Calculated properties

Q: What does r2SCAN+rVV10 give for ordered Hf0.5Zr0.5S1.5Te0.5 in P3m1?
A: The mean density of states in a window of roughly ±0.2 eV centred on EF is 0.189 states/eV per atom.